DFT results

1. tetragonal LiCu2Sc3 (space group P4/mmm): DFT (PBEsol) compression modulus 55 GPa
2. tetragonal NiOsSc2 (space group P4/mmm): DFT (r2SCAN) compression modulus 140 GPa
3. hexagonal BiSnRb (space group P6_3mc): SevenNet-0 (machine-learned potential) compression modulus 11 GPa
4. monoclinic C5H8Cl8V2O5 (space group P2_1/c), keeping the C5H8Cl8Nb2O5 lattice: rVV10 compression modulus 7 GPa
5. tetragonal NiPtCo5Fe7 (space group P4mm): PET-OMat-S (machine-learned potential) compression modulus 175 GPa
6. orthorhombic Li4Y3Ge4 (space group Immm): PET-OMat-S (machine-learned potential) compression modulus 60 GPa
7. tetragonal SnSe3 (space group P4/nmm): DFT (r2SCAN) compression modulus 38 GPa
8. monoclinic ordered K0.5Rb2.5CuBr2 (space group C2/m), keeping the KRb5Au2Br4 lattice: PET-MAD-S 1.6 (machine-learned potential) compression modulus 11 GPa
9. tetragonal PbFeCu (space group P4/nmm): DFT (r2SCAN) compression modulus 84 GPa
10. Ti4AlC2N3 (space group R3m): PET-OMat-S (machine-learned potential) compression modulus 250 GPa
11. monoclinic W5Al (space group C2/m): DFT (PBEsol) compression modulus 273 GPa
12. hexagonal Hf2CBi (space group P6_3/mmc): DFT (r2SCAN) compression modulus 137 GPa
13. AlSb (space group Pa-3): PET-OMat-S (machine-learned potential) compression modulus 45 GPa; vs experimental value: AlSb (F-43m): bulk modulus 59 GPa (polycrystal, 298 K)
14. tetragonal ordered HgS0.5Te0.5 (space group I-42d): DFT (r2SCAN) compression modulus 48 GPa
15. NdMnOTe2 (space group C2/m): PET-OMat-S (machine-learned potential) compression modulus 63 GPa
16. monoclinic RuPd3Te6 (space group Cm): MACE-MPA-0 (machine-learned potential) compression modulus 41 GPa
17. trigonal TaMg2S3 (space group P-3m1): DFT (r2SCAN) compression modulus 109 GPa
18. monoclinic C3H3BrN2Se3 (space group P2_1/m): MACE-MPA-0+D3(BJ) (machine-learned potential) (remark: doubtful: it relaxed to a cell whose proportions differ from the given one's by over 8%) compression modulus 13 GPa
19. monoclinic AlSbSe (space group P2_1/m): HSE06+D3 compression modulus 15 GPa
20. tetragonal ordered Sc0.6Ga0.4N (space group I-4m2), keeping the In3Ga2N5 lattice: DFT (r2SCAN) compression modulus 135 GPa
21. hexagonal BaHOBr (space group P6_3mc), keeping the SrHOBr lattice: DFT (PBEsol) compression modulus 57 GPa
22. rhombohedral In2SrO4 (space group R-3m), keeping the SrBi2O4 lattice: r2SCAN+D3(BJ) (remark: doubtful: a control may not isolate what it is meant to, or may not be quite as described) compression modulus 34 GPa
23. Hf2ZnO (space group Cmcm): SevenNet-l3i5 (machine-learned potential) (remark: doubtful: it relaxed to a cell whose proportions differ from the given one's by over 8%) compression modulus 124 GPa
24. tetragonal ordered In0.4Ga0.2Al0.4As (space group I-4m2), keeping the In2GaAl2Sb5 lattice: DFT (PBEsol) compression modulus 18 GPa